Simulation summary

## C$_7$H$_{11}$KO$_9$S [P$\bar{1}$]
r²SCAN+rVV10 results
per-atom electron population of the occupied K(3p) states: 6.0
occupied K 3p band centre relative to the VBM: -11.33 eV
per-atom electron population of the occupied H(1s) states: 0.5
occupied H 1s band centre relative to the VBM: -6.82 eV
per-atom electron population of the occupied C(2p) states: 2.7
occupied C 2p band centre relative to the VBM: -5.02 eV

## Ba2SnGeN [P21/m]
r²SCAN+rVV10 results
per-atom electron population of the occupied Ge(4s) states: 1.4
occupied Ge 4s band center relative to the Fermi level: -9.02 eV
per-atom electron population of the occupied Ge(4p) states: 2.6
occupied Ge 4p band center relative to the Fermi level: -3.21 eV
per-atom electron population of the occupied N(2p) states: 4.4
occupied N 2p band center relative to the Fermi level: -2.90 eV

## Br$_2$Mn$_4$O$_7$SiTe [P2$_1$/m]
r²SCAN+U+rVV10 results
per-atom electron population of the occupied Mn(3d) states: 5.2
occupied Mn 3d band centre relative to the VBM: -2.50 eV
per-atom electron population of the occupied Si(3p) states: 0.9
occupied Si 3p band centre relative to the VBM: -5.31 eV
per-atom electron population of the occupied O(2p) states: 5.2
occupied O 2p band centre relative to the VBM: -3.94 eV

## Au$_4$Ti [I4/m]
DFT (r2SCAN) results
per-atom electron population of the occupied Ti(3d) states: 2.9
occupied Ti 3d band center relative to the Fermi level: -2.37 eV
per-atom electron population of the occupied Au(5d) states: 9.7
occupied Au 5d band center relative to the Fermi level: -5.14 eV